Calculated properties

* ordered Sn₀.₇₅Ge₀.₂₅S₂, sheet, uniaxially strained by +1% along a shortest lattice vector: r²SCAN calculated smallest direct gap 1.581 eV
* ordered HfSn₀.₅Si₀.₅O₄ (I4̄m2): HSE06 calculated smallest direct gap 5.348 eV
* Li₂O₆TiW (Pmm2): r²SCAN calculated smallest direct gap 2.258 eV
* Mo4SSe7 (P3m1), -3.6% biaxial strain in the (0001) plane: HSE06@PBE calculated smallest direct gap 1.795 eV